DFT results

## In<sub>2</sub>NP, (100) slab, about 8 Å thick (on the ordered crystal's own axes), with As for the outermost P
DFT-LDA results
E<sub>vac</sub> − E<sub>CBM</sub>: 4.56 eV

## SnGe<sub>3</sub> [#156], (11-20) face, 8.4 Å film, hydrogen-capped
DFT-LDA results
E<sub>vac</sub> − E<sub>CBM</sub>: 3.48 eV

## Sc<sub>4</sub>SeTe<sub>4</sub>S, two-dimensional (2D) nanosheet
DFT (PBE) results
E<sub>vac</sub> − E<sub>CBM</sub>: 4.80 eV

## Al2NP [R3m], (11-20) surface, 8.6 Å film
PBE+D3 results
E<sub>vac</sub> − E<sub>CBM</sub>: 4.28 eV

## MgCdS<sub>2</sub> [#156], (11-20) face, 8.2 Å film
HSE06 hybrid DFT results
E<sub>vac</sub> − E<sub>CBM</sub>: 3.51 eV

## Si<sub>3</sub>CSn<sub>2</sub> [#44], (100) face, 11.2 Å film
AM05 results
E<sub>vac</sub> − E<sub>CBM</sub>: 4.43 eV

## ZrSn<sub>3</sub>Se<sub>8</sub> [#164], two-dimensional (2D) nanosheet, 2 layers
r2SCAN+D3(BJ) results
E<sub>vac</sub> − E<sub>CBM</sub>: 5.80 eV

## 3R-gallium(II) selenide, two-dimensional (2D) nanosheet, 4 layers
r2SCAN+D3(BJ) results
remark: doubtful
E<sub>vac</sub> − E<sub>CBM</sub>: 3.93 eV
experiment: GaSe (phase not stated): electron affinity = 3.35 eV

## AlAs (aluminium arsenide), (110) slab, about 10 Å thick
HSE06+D3(BJ) results
E<sub>vac</sub> − E<sub>CBM</sub>: 4.36 eV

## Si3N4, (0001) film, about 7 Å thick, with As for the outermost N
DFT (PBEsol) results
E<sub>vac</sub> − E<sub>CBM</sub>: 4.18 eV

## SiSn [#187], (0001) face, 7.0 Å film, hydrogen-capped
DFT (PBE) results
E<sub>vac</sub> − E<sub>CBM</sub>: 4.15 eV

## HfZrPtS<sub>6</sub>, neutral point defect V<sub>Hf</sub> in a sheet, 36-atom cell
optB88-vdW results
E<sub>vac</sub> − E<sub>CBM</sub>: 6.58 eV

## Janus PtSSe [#156], two-dimensional (2D) nanosheet, 2 layers
DFT-LDA results
remark: doubtful
E<sub>vac</sub> − E<sub>CBM</sub>: 4.58 eV

## SnGeSeTe [#6], two-dimensional (2D) nanosheet, 2 layers
DFT-LDA results
remark: doubtful
E<sub>vac</sub> − E<sub>CBM</sub>: 4.90 eV

## Zn<sub>2</sub>SeTe [#156], (11-20) face, 6.3 Å film
HSE06@PBE results
E<sub>vac</sub> − E<sub>CBM</sub>: 3.35 eV

## beta-mercuric sulfide, (110) face, 10.4 Å film
WC results
E<sub>vac</sub> − E<sub>CBM</sub>: 4.54 eV

## HfSe<sub>2</sub> (hafnium(IV) selenide) [#14], (001) face, 6.6 Å film
DFT (PBE) results
E<sub>vac</sub> − E<sub>CBM</sub>: 4.72 eV

## ScYO<sub>3</sub> [#12], (100) face, 11.6 Å film
RPBE results
E<sub>vac</sub> − E<sub>CBM</sub>: 1.95 eV

## SnSiGe<sub>2</sub> [#160], (11-20) face, 4.2 Å film, hydrogen-capped
DFT (PBE) results
E<sub>vac</sub> − E<sub>CBM</sub>: 3.22 eV

## TiSnS<sub>4</sub>, (110) slab, about 8 Å thick (on the ordered crystal's own axes)
DFT (PBEsol) results
E<sub>vac</sub> − E<sub>CBM</sub>: 5.51 eV

## WMoSe4 [Pmmn], sheet, 3 layers
HSE06@PBE results
E<sub>vac</sub> − E<sub>CBM</sub>: 3.58 eV

## MgTe (magnesium telluride), (10-10) slab, about 7 Å thick, with Se for the outermost Te
PBE+D3(BJ) results
E<sub>vac</sub> − E<sub>CBM</sub>: 4.20 eV

## rutile GeO2 [P42/mnm], (001) surface, 7.2 Å film
PBE+rVV10L results
E<sub>vac</sub> − E<sub>CBM</sub>: 6.43 eV

## LaYV<sub>2</sub>O<sub>8</sub> [#119], (100) face, 10.9 Å film
DFT (PBE) results
E<sub>vac</sub> − E<sub>CBM</sub>: 4.27 eV

## Ge<sub>2</sub>SeS, two-dimensional (2D) nanosheet
MS2 results
E<sub>vac</sub> − E<sub>CBM</sub>: 3.35 eV

## rock-salt lead(II) telluride, (001) face, 12.9 Å film
HSE06@PBE results
E<sub>vac</sub> − E<sub>CBM</sub>: 3.33 eV
experiment: PbTe (Fm-3m): electron affinity = 4.6 eV

## Bi<sub>2</sub>O<sub>2</sub>Se (bismuth oxyselenide) [#139], (101) face, 7.4 Å film
HSE06@PBE results
E<sub>vac</sub> − E<sub>CBM</sub>: 2.75 eV

## rhombohedral tungsten disulphide, two-dimensional (2D) nanosheet, 1 layer
PBE+D3(BJ) results
E<sub>vac</sub> − E<sub>CBM</sub>: 3.77 eV

## Hg3S2Te [P3m1], (11-20) surface, 8.8 Å film
DFT (PBEsol) results
E<sub>vac</sub> − E<sub>CBM</sub>: 4.53 eV

## CdZnS<sub>2</sub> [#160], (11-20) face, 5.9 Å film
HSE06@PBE results
E<sub>vac</sub> − E<sub>CBM</sub>: 3.59 eV

## B<sub>2</sub>NAs [#12], (010) face, 6.6 Å film
DFT (PBE) results
E<sub>vac</sub> − E<sub>CBM</sub>: 4.68 eV

## Li<sub>2</sub>PtF<sub>6</sub> (lithium hexafluoroplatinate(IV)) [#136], (001) face, 4.6 Å film
DFT (PBEsol) results
E<sub>vac</sub> − E<sub>CBM</sub>: 4.36 eV